amorphous SiO₂ surface with 4.1 OH groups per square nanometer, reaction (O)2Zr(C5H5)(NMe2)* + H2O → (O)2Zr(C5H5)(OH)* + HNMe2 (co-reactant's ligand exchange; following O-H* + ZrCp(NMe2)3 → O-Zr(C5H5)(NMe2)2* + HNMe2 and then O-H* + O-Zr(C5H5)(NMe2)2* → (O)2Zr(C5H5)(NMe2)* + HNMe2; the grafted Zr is bonded to two O of the surface), 1.45 nm² cell | transition-state theory on HSE06-D3(BJ)//r²SCAN+rVV10 with a ωB97M-V cluster correction (remark: r2SCAN+rVV10 missed its lab check on barriers; a higher saddle may lie on the way; one patch of a glass that a learned potential made; the reference surface relaxed to a lower form) | log10 of the rate constant of crossing the barrier in s⁻¹ (from the adsorbed state, 300 °C): 6.1 | log10 of the rate constant of crossing the barrier in s⁻¹ (from the adsorbed state, 400 °C): 6.8